According to HSE06, rhombohedral YInS2 (R-3m) has a min[E_CB2(k) − E_CB1(k)] for k near the CBM (HSE06, up to 5 eV) of 0.21 eV and a limited electron density-of-states effective mass (HSE06) of 2.00 m0.
At the HSE06 level, tetragonal Ba2Mg3CdAs4 (P-4m2) (carriers: both) shows a min[E_CB2(k) − E_CB1(k)] for k near the CBM (HSE06, up to 5 eV) of 0.03 eV, a mh* in the lightest direction (HSE06) of 0.25 m0, a HSE06 hole effective mass along the heaviest direction of 2.19 m0, an assured valence-band density of states effective mass at the HSE06 level of 1.97 m0, a valence-band Nv*K* at the HSE06 level of 5.9 and an assured HSE06 complexity factor for holes of 5.9.
According to HSE06, hexagonal InGe3Te (P63mc) has a min[E_CB2(k) − E_CB1(k)] for k near the CBM (HSE06, up to 5 eV) of 0.00 eV, an average effective mass of the heavier carrier (HSE06) of 0.23 m0 and an electron–hole directional contrast (HSE06) of 100.0.
According to HSE06, tetragonal Ba3Mg4Cd2As6 (I4/mmm) (carriers: both) has a min[E_CB2(k) − E_CB1(k)] for k near the CBM (HSE06, up to 5 eV) of 0.10 eV, a mh* in the lightest direction (HSE06) of 0.25 m0, a HSE06 hole effective mass along the heaviest direction of 1.42 m0, an assured valence-band density of states effective mass at the HSE06 level of 2.03 m0, a valence-band Nv*K* at the HSE06 level of 7.0 and an assured HSE06 complexity factor for holes of 7.0.
According to HSE06, rhombohedral CdIn3AsSe4 (R3m) (carriers: electrons) has a min[E_CB2(k) − E_CB1(k)] for k near the CBM (HSE06, up to 5 eV) of 1.51 eV.